Computed values

- (100) ScHfTi2Sb2 surface [I4mm], 5.9 Å thick film: PBEsol E_vac − EF 3.9 eV
- Ti2MnTe6, As substituting for Te (next to 2 Mn and 1 Ti) in a sheet, 1 in 18: PBEsol (remark: doubtful) E_vac − EF 4.7 eV
- TiPdP, (001) film, ≈11-Å-thick layer with the outermost Ti substituted by Zr, indices in the ordered crystal's lattice basis: WC E_vac − EF 3.2 eV
- LuHCl, sheet: r²SCAN E_vac − EF 3.0 eV
- (110) Nb2Ru3Al surface [P4/mmm], 6.6 Å thick film: r²SCAN E_vac − EF 4.6 eV
- (110) TiVAl2 surface [P4/mmm], 3.8 Å thick film: PBEsol+SOC E_vac − EF 4.2 eV
- (10-11) W6Ni7 surface [R-3m], 12.1 Å thick film: PBEsol E_vac − EF 4.7 eV
- ScSb5Se6Te3, arsenic dopant on a tellurium site (site 3 of 3) in a sheet, on 1 of 9 sublattice sites: r2SCAN+rVV10 (remark: doubtful) E_vac − EF 5.0 eV
- Ta3Te4 [P63/m], (0001) surface, 8.9 Å film: HISS E_vac − EF 4.4 eV
- (110) Fe2CoPtB2 surface [Fmm2], 7.4 Å thick film: HSE06 (remark: doubtful) E_vac − EF 4.5 eV
- HfSeTe [F-43m], (100) surface, 9.7 Å film: LDA E_vac − EF 5.1 eV
- (010) Ag2CuAl2 surface [Imm2], 5.6 Å thick film: PBEsol E_vac − EF 4.3 eV
- (010) Zr2Ta3Ge4 surface [P2_1/c], 6.9 Å thick film: BEEF-vdW E_vac − EF 3.9 eV
- Ca3Pd2Au, (110) film, about 7 Å thick, with Hg for the outermost Au: PBEsol E_vac − EF 3.2 eV
- (001) rock-salt CrN surface, 18.2 Å thick film: TM (remark: not the ground state) E_vac − EF 3.7 eV
- (10-10) TiAl2 surface [P6_3/mmc], 4.4 Å thick film: r²SCAN E_vac − EF 4.1 eV